Calculated properties

- bare Mo(110) surface, reaction InCp → In* + C5H5* (InCp = (cyclopentadienyl)indium) at a full inhibitor layer of (dimethylamino)trimethylsilane (bound by SiMe3(NMe2) → SiC5H14N* + ½ H2; 2.0 per nm²), less one molecule per cell,, 1.54 nm² of surface per supercell: r2SCAN+rVV10 atoms-in-molecules (AIM) charge of the reacting In atom at the transition state 0.17 e